First-principles data

Task: estimate the r2SCAN result for NbRu (space group P4/mmm).
Answer: elastic constant C13 200.9 GPa, elastic constant C33 347.4 GPa, elastic constant C44 51.45 GPa, Poisson's ratio (Hill average) 0.389, longitudinal speed of sound in a polycrystal 5.695 km/s and transverse speed of sound in a polycrystal 2.431 km/s

Q: What does PBEsol give for Pb$_{4}$SnTe$_{5}$ (space group I4/mmm)?
A: The elastic constant C13 is 3.65 GPa, the elastic constant C33 is 129.0 GPa, the elastic constant C44 is 15.12 GPa, the Poisson's ratio (Hill average) is 0.244, the longitudinal speed of sound in a polycrystal is 3.214 km/s and the transverse speed of sound in a polycrystal is 1.871 km/s.

Q: What does PBE give for hexagonal TaB$_{2}$?
A: The elastic constant C13 is 201.0 GPa, the elastic constant C33 is 455.0 GPa, the elastic constant C44 is 211.3 GPa, the Poisson's ratio (Hill average) is 0.231, the longitudinal speed of sound in a polycrystal is 6.861 km/s and the transverse speed of sound in a polycrystal is 4.060 km/s.

Q: What does PBE give for ZrSiC2 (space group P3m1)?
A: The elastic constant C13 is 96.79 GPa, the elastic constant C33 is 322.2 GPa, the elastic constant C44 is 2.64 GPa and the Poisson's ratio (Hill average) is 0.405.

Task: estimate the LDA result for PdZn$_{3}$ (space group P$\bar{6}$m2).
Answer: elastic constant C13 109.8 GPa, elastic constant C33 248.7 GPa, elastic constant C44 59.09 GPa, Poisson's ratio (Hill average) 0.338, longitudinal speed of sound in a polycrystal 4.870 km/s and transverse speed of sound in a polycrystal 2.407 km/s

Q: What does PBEsol give for NbP$_{2}$ (space group I4/mmm) (with the lattice vectors of NbAs$_{2}$)?
A: The elastic constant C13 is 15.09 GPa, the elastic constant C33 is 89.93 GPa, the elastic constant C44 is 49.67 GPa, the Poisson's ratio (Hill average) is 0.120, the longitudinal speed of sound in a polycrystal is 5.391 km/s and the transverse speed of sound in a polycrystal is 3.542 km/s.

Q: What does rVV10 give for MgGe$_{2}$Br$_{6}$ (space group P$\bar{3}$m1)?
A: The elastic constant C13 is 11.29 GPa, the elastic constant C33 is 27.94 GPa, the elastic constant C44 is 6.04 GPa and the Poisson's ratio (Hill average) is 0.298.

Q: What does rev-vdW-DF2 give for GaN (space group P6$_{3}$/mmc)?
A: The elastic constant C13 is 1.31 GPa, the elastic constant C33 is 18.91 GPa and the elastic constant C44 is -2.40 GPa.

Q: What does GFN1-xTB (tight binding) give for ordered Ge$_{0.125}$Si$_{0.875}$ (space group I$\bar{4}$2m) (with the lattice vectors of SnSi$_{7}$)?
A: The elastic constant C13 is 43.65 GPa, the elastic constant C33 is 108.8 GPa, the elastic constant C44 is 53.23 GPa, the Poisson's ratio (Hill average) is 0.226, the longitudinal speed of sound in a polycrystal is 7.125 km/s and the transverse speed of sound in a polycrystal is 4.240 km/s.

Q: What does r2SCAN give for BaAlGa (space group P-6m2)?
A: The elastic constant C13 is 15.76 GPa, the elastic constant C33 is 71.75 GPa, the elastic constant C44 is 25.67 GPa, the Poisson's ratio (Hill average) is 0.214, the longitudinal speed of sound in a polycrystal is 4.252 km/s and the transverse speed of sound in a polycrystal is 2.565 km/s.

Task: estimate the PBEsol result for In2Ga3AlN6 (space group P3m1).
Answer: elastic constant C13 96.33 GPa, elastic constant C33 337.8 GPa, elastic constant C44 64.28 GPa, Poisson's ratio (Hill average) 0.293, Vickers hardness (empirical estimate) 12.10 GPa and longitudinal speed of sound in a polycrystal 6.714 km/s

Task: estimate the PBEsol result for Al2AsSb (space group P-4m2).
Answer: elastic constant C13 46.65 GPa, elastic constant C33 92.16 GPa, elastic constant C44 42.48 GPa, Poisson's ratio (Hill average) 0.272, Vickers hardness (empirical estimate) 5.049 GPa and longitudinal speed of sound in a polycrystal 5.154 km/s

Q: What does PBEsol give for ordered AlP$_{0.5}$As$_{0.5}$ (space group R3m)?
A: The elastic constant C13 is 42.17 GPa, the elastic constant C33 is 153.4 GPa, the elastic constant C44 is 37.32 GPa, the Poisson's ratio (Hill average) is 0.273, the Vickers hardness (empirical estimate) is 6.416 GPa and the longitudinal speed of sound in a polycrystal is 6.660 km/s.

Q: What does r2SCAN give for AlBNAs (space group P3m1)?
A: The elastic constant C13 is 51.05 GPa, the elastic constant C33 is 357.7 GPa, the elastic constant C44 is 78.89 GPa, the Poisson's ratio (Hill average) is 0.211, the longitudinal speed of sound in a polycrystal is 8.539 km/s and the transverse speed of sound in a polycrystal is 5.167 km/s.

Task: estimate the PBE result for TlGa$_{2}$P$_{3}$ (space group I$\bar{4}$m2).
Answer: elastic constant C13 46.41 GPa, elastic constant C33 102.6 GPa, elastic constant C44 50.03 GPa, Poisson's ratio (Hill average) 0.247, longitudinal speed of sound in a polycrystal 4.744 km/s and transverse speed of sound in a polycrystal 2.751 km/s

Task: estimate the PBEsol result for YSc$_{2}$Ga$_{2}$N$_{5}$ (space group R$\bar{3}$m).
Answer: elastic constant C13 102.1 GPa, elastic constant C33 396.2 GPa, elastic constant C44 80.10 GPa, Poisson's ratio (Hill average) 0.308, longitudinal speed of sound in a polycrystal 7.452 km/s and transverse speed of sound in a polycrystal 3.927 km/s

Task: estimate the LDA result for ordered In₀.₅Ga₀.₅AlO₃ (space group R3).
Answer: elastic constant C13 122.4 GPa, elastic constant C33 356.3 GPa, elastic constant C44 90.98 GPa, Poisson's ratio (Hill average) 0.291, longitudinal speed of sound in a polycrystal 7.887 km/s and transverse speed of sound in a polycrystal 4.278 km/s

Task: estimate the PBE result for HfWC$_{2}$ (space group P4/mmm).
Answer: elastic constant C13 114.1 GPa, elastic constant C33 695.8 GPa, elastic constant C44 175.6 GPa, Poisson's ratio (Hill average) 0.228, longitudinal speed of sound in a polycrystal 6.335 km/s and transverse speed of sound in a polycrystal 3.760 km/s

Task: estimate the PBE result for ordered Hg$_{0.5}$Mg$_{0.5}$S (space group P3m1).
Answer: elastic constant C13 36.20 GPa, elastic constant C33 85.66 GPa and elastic constant C44 14.56 GPa

Task: estimate the PBE result for wurtzite AlAs (space group P6$_{3}$mc).
Answer: elastic constant C13 31.74 GPa, elastic constant C33 141.0 GPa and elastic constant C44 31.66 GPa

Task: estimate the LDA result for Ga2AlSb3 (space group I-4m2).
Answer: elastic constant C13 40.25 GPa, elastic constant C33 88.02 GPa, elastic constant C44 42.24 GPa, Poisson's ratio (Hill average) 0.250, Vickers hardness (empirical estimate) 5.095 GPa and longitudinal speed of sound in a polycrystal 4.387 km/s

Task: estimate the PBEsol result for La$_{2}$LuScO$_{6}$ (space group P$\bar{6}$m2).
Answer: elastic constant C13 99.46 GPa, elastic constant C33 204.2 GPa, elastic constant C44 71.57 GPa, Poisson's ratio (Hill average) 0.314, longitudinal speed of sound in a polycrystal 5.909 km/s and transverse speed of sound in a polycrystal 3.076 km/s

Task: estimate the PBE result for Pb$_{3}$HfTi$_{2}$O$_{9}$ (space group P4mm).
Answer: elastic constant C13 55.79 GPa, elastic constant C33 37.64 GPa, elastic constant C44 28.36 GPa, Poisson's ratio (Hill average) 0.277, longitudinal speed of sound in a polycrystal 3.557 km/s and transverse speed of sound in a polycrystal 1.975 km/s

Task: estimate the PBEsol result for Li$_{2}$TaNbO$_{6}$ (space group R$\bar{3}$).
Answer: elastic constant C13 104.8 GPa, elastic constant C33 285.2 GPa, elastic constant C44 111.3 GPa, Poisson's ratio (Hill average) 0.227, longitudinal speed of sound in a polycrystal 6.833 km/s and transverse speed of sound in a polycrystal 4.062 km/s